[DFT (PBE)] cubic TaFe2 intermetallic (space group Fd-3m), at the lattice parameters of ZrFe2: total magnetic moment per atom = 1.0 μB per atom
[DFT (PBE)] Mn2PCl (space group R-3m): total magnetic moment per atom = 0.0 μB per atom